CsPdInF6 (space group F-43m) was studied in r2SCAN, where its magnetic moment per atom equals 0.00 μB/atom.

Within r2SCAN, CaEu2WO6 (space group C2/m) is found to have a magnetic moment per atom of 1.40 μB/atom.

Within r2SCAN, Lu2AuO2F3 (space group R-3m) is found to have a magnetic moment per atom of 0.00 μB/atom.

Within r2SCAN+U, LiVBO4 (space group Cmcm) is found to have a magnetic moment per atom of 0.00 μB/atom.